First-principles data

Compound & Symmetry & Functional & Bulk modulus B_0 [GPa] \\
\hline
O₁₂Sb₅Sc₃ & I4̄3m, cubic & r²SCAN & 85 \\
CaO₈SrU₂ & P2₁/m, monoclinic & r²SCAN & 150 \\
NiPt₂V & I4/mmm, tetragonal & r²SCAN & 236 \\
Hf₅O₁₉W₃ & P1̄, triclinic & r²SCAN & 180 \\